Computed values

| formula | space group | system | theory | result |
|---|---|---|---|---|
| tetragonal Ti4N5 | I4/m, No. 87 | - | r2SCAN+rVV10 | magnetic moment 0.00 Bohr magnetons per atom |
| monoclinic BiNaO2 | C2/c, No. 15 | - | an optimally tuned hybrid with spin-orbit coupling | calculated bandgap 2.46 eV |
| orthorhombic AlFeTm | Amm2, No. 38 | (011) surface | DFT (r2SCAN) | surface energy per unit area 1.45 J m-2 |
| Bi3Ge6MoO18 | P3 | - | r2SCANh | calculated bandgap 2.86 eV |
| Fe15Pt40Bi | P1 | (010) surface | DFT (r2SCAN) | surface energy per unit area 1.78 J m-2 |
| monoclinic Mo2BiAgO8 | C2/m, No. 12 | - | r2SCAN+rVV10 | conduction-band density of states effective mass 2.02 mₑ; hole density-of-states effective mass 5.67 mₑ; minimum energy separation to the next conduction band for states near the CBM 0.09 eV; lightest principal electron mass 1.03 mₑ; effective electron mass mn* in the direction of largest mass 3.49 mₑ; energy separation between the CBM and the opposite-spin conduction band edge 0.00 eV |
| orthorhombic BiCs10AsS8Cl4 | Imm2, No. 44 | - | DFT (r2SCAN) | optical dielectric constant calculated with r2SCAN 2.97 |
| anti-bixbyite trizinc dinitride | - | - | DFT (r2SCAN) | B0 152 GPa |
| tetragonal GaHg2CuS4 | I-4, No. 82 | - | hybrid DFT (HSE06) | calculated minimum direct energy gap 0.98 eV |
| monoclinic MgSbO2Cl | P21/m, No. 11 | - | G₀W₀@r2SCAN | calculated Eg (G0W0) 5.17 eV |
| triclinic NbTiBiO6 | P1, No. 1 | - | r2SCAN+U | B0 117 GPa |
| monoclinic Ge3As2P | C2/m, No. 12 | - | r2SCAN+rVV10 | B0 35 GPa |
| LaVSb3 | Pbcm | - | r2SCAN+rVV10 | average volume per atom 25.9 Å^3/atom |
| orthorhombic Y2AsS | Pnma, No. 62 | - | DFT (r2SCAN) | heat of formation -1.97 eV atom⁻¹ |
| monoclinic Ga7Cu8SbO16 | Cm, No. 8 | no spin | r2SCANh | average volume per atom 11.3 Å^3/atom |
| orthorhombic ordered InAs0.25P0.75 | Amm2, No. 38 | - | r2SCAN+rVV10 | average volume per atom 26.1 Å^3/atom |